## otherwise bare GaP(110) surface, reaction Ga(CH3)2* → GaCH3* + CH3* (decomposition of an adsorbed fragment; the group's CH3 moves to a surface Ga atom that is bonded to its site, and its Ga atom bonds to a surface Ga atom that is bonded to its site) at two bonded surface atoms (Ga-CH3 and P-Ga(CH3)2), computational cell spanning 1.25 nm^2
rev-vdW-DF2//r2SCAN+rVV10 results
remark: r2SCAN+rVV10 missed its lab check on barriers
reaction barrier: 0.57 eV
backward energy barrier: 0.42 eV

## hydroxylated α-Al2O3(0001) with a bridging OH density of 15.3 nm⁻², band of the bend of OH bonded to two Al (mixed with the rock of CH3 bonded to Al; the 4th highest in wavenumber of 4 such; one mode per cell) at the reacting site after the step O-SiMe3* + AlMe3 → O-AlMe2* + SiMe4 (earlier: SiMe3(NMe2) binds at O-H and loses NMe2 as HNMe2), slab model with a cell area of 1.4 nm²
rev-vdW-DF2 results
remark: such values missed their lab check in r2SCAN+rVV10; the product may have lower forms; less sure, as it couples to atoms that were held
ν̃_harm: 643 1/cm

## reaction Al(C2H5)3* + ZrF4* → Al(C2H5)3F* + ZrF3* on Al-terminated D023-ZrAl3(110)
r2SCAN+rVV10//rev-vdW-DF2 results
remark: the same calculation in rev-vdW-DF2 missed its lab check; the barrier may be too low, as DFT didn't follow the whole path
transition-state energy relative to the separately adsorbed reactants: 1.72 eV

## the aqueous cleavage of the Si-N bond of Si(NH2)2(OH)-NH2 (a cluster model of silicon nitride) by HF2⁻ with NH4⁺, 3 further explicit waters, etchant at 1 mol/L, its parts already together, associative path
PBE0-D3(BJ)/SMD//B3LYP-D4 results
remark: this method missed its lab check; the change with temperature is unreliable; ωB97M-V's Si-N barriers are far below those from measured etch rates
log10 of the Eyring rate constant per bond (s⁻¹) at 80 °C and 1 M preassociated etchant: 8.8

## Al replacing Si at the Σ = 9 (221)[1-10] symmetrical tilt grain boundary in C1 (fluorite) CoSi2, solute coverage 0.79 atoms/nm²
r2SCAN + Landauer transport results
remark: this method missed its lab check on pure metals' clean boundaries; may not be converged
Δγ_GB (specific resistance change from the clean GB): -0.080 fΩ m²
specific resistance: 1.90 fΩ m²
average electron reflection coefficient: 60.7 %
ballistic Landauer conductance per unit area: 0.3197 ×10¹⁵ S/m²

## gaseous BMe2(CH2Ph)⁻, doublet, rearranged, anion of: (benzyl)dimethylborane
ωB97X-D3(BJ) results
remark: the ion is at best metastable
energy of zero-point vibrations: 5.255 eV

## a-GaZnO (Ga:Zn = 1:1), O atom (bonded to 2 Ga and 2 Zn; 3.16 Å from the defect) at an O vacancy holding two H (charge +2; as one H on metal and a hydroxyl; the missing O was bonded to 2 Ga and 1 Zn; nearest metals Ga at 1.5 Å, Zn at 2.4 Å, Ga at 2.5 Å, Zn at 3.1 Å and Zn at 3.3 Å)
HSE06 on r2SCAN geometries results
remark: such values missed their lab check; a learned potential made the glass
¹⁷O quadrupolar coupling constant C_Q: -3.02 MHz

## NH3* → NH2* + H*, Ru(0001), 3.1 Me-amd nm⁻² precoverage, 1.59 nm² cell, Me-amd: N,N'-dimethylacetamidinate
harmonic transition-state theory on RPBE//rev-vdW-DF2 results
remark: the reactant is unbound in this method, so this means little
log10 of the rate constant of the forward reaction in s⁻¹ at 200 °C: 3.8
log10 of the rate constant of the forward reaction in s⁻¹ at 300 °C: 5.5
log10 of the rate constant of the forward reaction in s⁻¹ at 400 °C: 6.7

## a bilayer of GaSe-type Ga2SSe (Se-Ga-Ga-S from the bottom) on GaSe sliding from AbbA BaaB to AbbA CbbC stacking, sites lettered from the bottom, anions in capitals, strained to a common lattice
r2SCAN+rVV10 results
remark: not checked against measurements
in-plane lattice constant: 3.706 Å
biaxial strain Δa/a_0 of the GaSe sheet: -1.19 %
biaxial strain of the GaSe-type Ga2SSe (Se-Ga-Ga-S from the bottom) layer: 1.15 %
magnitude of the electrostatic potential step across a lone GaSe-type Ga2SSe layer on this lattice: 0.219 V
change in the potential step ΔV = V(vacuum above) − V(vacuum below): 0.2 mV
switchable 2D sheet polarization (half the size of the change in dipole per area normal to the plane): 0.001 pC/m

## hydroxylated cubic bixbyite In2O3(111) (3.4 bridging OH/nm²), surface O atom (bonded to 3 In, and to In of the adsorbate; 0.4 Å below the adsorbate-free surface's top heavy atom) beside the adsorbed product of the step O-InMe2* + H2O → O-InMe(OH)* + CH4 (earlier: InMe3 binds at O-H and loses Me as CH4), adsorbed at a surface density of 0.56 × 10¹⁴ per cm²
r2SCAN on r2SCAN+rVV10 geometries results
remark: the product may have lower forms
Bader charge on O in the ground state: -1.28 e
QTAIM charge of O in the presence of the core hole, including the hole's charge: -0.81 e

## protonolysis reaction MoO(NH2)3Cl(g) + NH3(g) → MoO(NH2)4(g) + HCl(g)
collision-limit rate theory on CCSD(T)//ωB97X-D3(BJ) results
remark: the same calculation in ωB97M-V missed its lab check on rates; no saddle was found, and the real rate may be far lower
upper bound on log10 k_HPL at 100 °C (k in cm³/molecule/s): -23.1
upper bound on log10 k_HPL at 200 °C (k in cm³/molecule/s): -20.2
upper bound on log10 k_HPL at 300 °C (k in cm³/molecule/s): -18.2
upper bound on log10 k_HPL at 400 °C (k in cm³/molecule/s): -16.8

## gaseous GaO2, name: gallium dioxide
G0W0@ωB97X-D3(BJ)//ωB97X-D3(BJ) results
remark: not checked against measurements
binding energy of occupied level 7, counted from the highest, with levels of like energy grouped: 15.8 eV
binding energy of occupied level 8, counted from the highest, with levels of like energy grouped: 15.9 eV
binding energy of occupied level 9, counted from the highest, with levels of like energy grouped: 25.8 eV
binding energy of occupied level 10, counted from the highest, with levels of like energy grouped: 28.4 eV
binding energy of occupied level 11, counted from the highest, with levels of like energy grouped: 28.5 eV
binding energy of occupied level 12, counted from the highest, with levels of like energy grouped: 29.1 eV

## perovskite PbTiO3 with 6 Zr for Ti in 8 formula units, one quasi-random cell, stress-free, space group Cc, pseudocubic axes a ≤ b ≤ c
DFT (LDA) results
remark: not checked against measurements; the cell is polar, so this may be a frozen ferroelectric's response; includes local shifts around the defects
polarization P from ionic displacements and formal charges: 41.2 μC cm⁻²

## reaction Hf(N(CH3)2)* → Hf(CH3NCH2)* + H* on Si-terminated HfSi(210) (axes b < c < a)
rev-vdW-DF2 results
remark: this method missed its lab check; the barrier may be too low, as DFT didn't follow the whole path
forward activation barrier from the adsorbed reactant: 0.85 eV

## Si–N bond cleavage in SiF3-NHSi(CH3)3 (a cluster model of SiCN) by F⁻ in aqueous solution, 3 additional explicit water molecules, 1 M etchant, associative mechanism
r2SCAN-D4/SMD//B3LYP-D4 results
remark: this method missed its lab check; the change with temperature is unreliable; ωB97M-V's Si-N barriers are far below those from measured etch rates
log₁₀(k_TST/s⁻¹) per bond (80 °C, [etchant] = 1 M): 7.3

## α-quartz silicon dioxide, Zr–Sn defect pair (Zr_Si–Sn_Si), charge +1, spin 1/2, about C1 symmetry, nucleus: Si with 4 O at 1.60 to 1.61 Å, 3.38 Å from the atom with the most spin
hybrid DFT (HSE06) results
remark: the isotropic part lacks core polarization
smallest-magnitude principal value of the ²⁹Si hyperfine tensor: 0.47 MHz
²⁹Si hyperfine parameter A_2 (principal values ordered by magnitude): 1.57 MHz
²⁹Si HF tensor principal value A_ii (largest in magnitude): 1.71 MHz

## amorphous In-Ga-Zn oxide (In:Ga:Zn = 3:1:1), O atom (bonded to 2 In and 2 Zn; to 2 In, 1 Ga and 2 Zn without the defect; 2.84 Å from the defect) at an O vacancy holding one H (charge +1; as H on metal; the missing O was bonded to 2 In and 2 Zn; nearest metals Zn at 1.7 Å, Zn at 1.8 Å, In at 2.5 Å, In at 2.7 Å and Zn at 3.6 Å)
HSE06 on r2SCAN geometries results
remark: such values missed their lab check; a learned potential made the glass
¹⁷O quadrupolar coupling constant C_Q: -1.79 MHz

## orthorhombic disilicon dinitride oxide (Cmc2_1, #36), Mn substitutional on Si, overall spin moment 3 μB when the defect charge is 0, 4 μB when it is -1
HISS + one-dimensional multiphonon theory with HSE06 coupling results
remark: other routes probably dominate; such values missed their lab check badly, and real capture can be far faster
direct non-radiative multiphonon capture cross-section for holes at room temperature, defect initially in charge state -1: 1.4e-16 cm²

## the transition state of the gas-phase protolysis SiCl(CH3)(OH)2 + H2O → SiCl(OH)3 + CH4, singlet path
ωB97X-D3(BJ) results
distance between the Si and C atoms of the bond being broken: 2.12 Å
Mayer bond order of the breaking Si–C bond: 0.66
distance between the H and O atoms of the bond being broken: 1.30 Å
Mayer bond order of the breaking H–O bond: 0.35
incipient Si–O bond distance: 1.80 Å
Si–O Mayer bond order (forming bond): 0.88

## InGaZnO4 in the amorphous phase, O atom (bonded to 3 In and 1 Zn; 3.48 Å from the defect) at interstitial H (charge +1; as a hydroxyl; nearest metals Zn at 2.6 Å, In at 2.6 Å, Ga at 2.6 Å, In at 2.7 Å and Zn at 2.8 Å)
HSE06 on r2SCAN geometries results
remark: such values missed their lab check; a learned potential made the glass; includes a lasting rearrangement of the glass
¹⁷O quadrupolar coupling constant C_Q: 4.94 MHz

## sublimation In2(mmp)2(Me)4(s) → In2(mmp)2(Me)4(g), molecular solid, space group: P21/c, formula units per primitive cell: 2
rev-vdW-DF2 results
remark: this method missed its lab check on differences between like compounds; this functional's sublimation energies depend on the pseudopotentials
latent heat of sublimation at 298 K: 116.4 kJ mol⁻¹

## amorphous In-Ga-Zn oxide (In:Ga:Zn = 1:3:2), In atom (neighbours O at 2.05, 2.09, 2.13, 2.15 and 2.15 Å; nearest metal Ga at 2.92 Å), defect-free, quenched sample 8
HSE06 ΔSCF on r2SCAN geometries results
remark: not checked against measurements; a learned potential made the glass
In 3d core-level shift (CLS) from the mean In binding energy in the pristine film: 0.18 eV

## WN (Pm-3m), O migration by the interstitial mechanism, at rest O takes a site of N and pushes that atom out
r2SCAN+rVV10 + harmonic transition-state theory on rescaled r2SCAN geometries and vibrations results
remark: not checked against measurements; the lowest interstitial has a host atom off its site, which may take a high barrier to reach; in the undisturbed crystal it would dissolve less, bind to vacancies much more strongly and perhaps move faster; the barrier for three-dimensional diffusion is at rougher settings; one hop wasn't confirmed by a DFT saddle, so a barrier may be higher; a lower path may have been missed; reaching this path from the most stable site may cost more
common logarithm of the diffusion constant in m² s⁻¹ at 100 °C: -85.8
common logarithm of the diffusion constant in m² s⁻¹ at 400 °C: -50.6
common logarithm of the diffusion constant in m² s⁻¹ at 800 °C: -34.3
Arrhenius activation energy E_a of diffusion at 400 °C: 5.85 eV
base-10 logarithm of the Arrhenius prefactor for diffusion in m²/s at 400 °C: -6.8

## amorphous 1:4:1 indium-gallium-zinc oxide, In atom (bonded to 6 O; 3.97 Å from the defect) at interstitial H (charge -1; as a hydroxyl; nearest metals Ga at 2.4 Å, In at 2.7 Å, Ga at 3.0 Å, Ga at 3.3 Å and Ga at 3.4 Å)
DFT (r2SCAN) results
remark: not checked against measurements; a learned potential made the glass; metals trap two of the electrons, and in HSE06 such forms are almost never as stable as charge +1; includes a lasting rearrangement of the glass; without the cell's charged background, about 0.2 eV higher per unit of positive charge; with the core hole its sign may differ
In 1s binding energy shift in the initial-state approximation, relative to the In mean in the pristine film: -0.13 eV
ΔE_B(In 1s, initial state) with respect to the same site in the defect-free cell: 0.21 eV